{"compound": "clean hexagonal La₂O₃(0001)", "system": "ordered monolayer of the amine C12H27N (R-NH2 → RNH2*, R = dodecyl), surface density 2.99 molecules per nm², 2 in each cell", "method": "optB88-vdW on rev-vdW-DF2 geometries", "remark": "not checked against measurements", "reaction energy per molecule relative to the uncoated surface and gas-phase molecules (negative = favorable) [eV]": -2.07}
{"compound": "zircon-type hafnium orthosilicate", "system": "silicon-site boron neighboring hafnium-site lanthanum (B_Si–La_Hf), charge 0, atom: O with 1 Si at 1.61 Å, 1 Hf at 2.16 Å and 1 La at 2.30 Å, 2.3 Å from the defect", "method": "r²SCAN ΔSCF", "remark": "such values missed their lab check", "EB(O 1s) − EB(O 1s, perfect crystal) [eV]": -0.42, "O 1s BE shift due to initial-state effects, relative to the perfect lattice [eV]": -0.47, "core-hole screening component of the oxygen 1s XPS chemical shift vs. the defect-free crystal [eV]": 0.05}
{"compound": "S replacing Cu at the coincidence interface between the Al-terminated (001) face of θ-phase CuAl₂ and a graphene bilayer", "system": "1 solute per 1.08 nm², 3:20 surface-cell coincidence, twist 15°, graphene strain 3.5% and -0.4%", "method": "rev-vdW-DF2", "remark": "not checked against measurements; an idealized interface, with no sites tried inside the graphene; the solute relaxes over 1 Å off that site", "segregation energy from its most stable form, off the lattice sites beside an empty Cu site, in bulk CuAl2 (negative if bound) (most stable site) [eV]": -1.52}
{"compound": "alpha-quartz SiO2", "space_group": "P3221", "system": "F on O's site next to a vacancy of O, net spin 1 μB at charge +2 and 0 μB at charge +1, in a metastable form at charge +1", "method": "hybrid DFT (HSE06)", "remark": "one charge is never the lowest (negative U); the pair isn't bound at some charges; such values missed their lab check", "Franck–Condon relaxation energy in charge state +2 after a vertical transition from charge state +1 [eV]": 1.63, "Huang–Rhys factor on the q = +2 potential energy surface, starting from the q = +1 structure": 37, "ħΩ (charge +2, +2/+1 configuration coordinate) [meV]": 38, "Franck–Condon relaxation energy in charge state +1 after a vertical transition from charge state +2 [eV]": 1.91, "Huang–Rhys factor on the q = +1 potential energy surface, starting from the q = +2 structure": 53, "ħΩ (charge +1, +2/+1 configuration coordinate) [meV]": 31}